BeCd3S2Te2 (Cm); vdW-DF3-opt1; volume: 25.8 Å³/atom